First-principles data

Gd5Sc3O12 (space group R-3)
functional: r2SCAN meta-GGA
remark: the magnetic order is undecided
largest atom-resolved magnetic moment: 6.84 μ_B
net magnetization: 0.00 T
min(E_non-FM) − EFM: -3 meV per magnetic atom

BiRhSb (space group No. 14), (0 0 1) face
functional: r2SCAN meta-GGA
electron work function: 4.5 eV

RuAcSi (space group No. 129)
functional: r2SCAN meta-GGA
bulk modulus B: 49 GPa

Cs5F4 (space group No. 164)
functional: r2SCAN meta-GGA
total magnetic moment per atom: 0.0 μ_B/atom

AlSi12C12NH (space group P-3m1)
functional: r²SCAN+rVV10
atomic volume: 10 A^3/atom

MoTaTi2Zr4Se16 (space group No. 12)
functional: r²SCAN+rVV10
remark: the magnetic order is undecided
total magnetic moment per atom: 0.1 μ_B/atom

Al2GeO5 (space group No. 2), (1 1 -2) face
functional: r2SCAN meta-GGA
surface energy per unit area: 1.6 J m-2

B2 InRh, (2 1 0) face
functional: DFT (PBEsol)
surface energy per unit area: 1.5 J m-2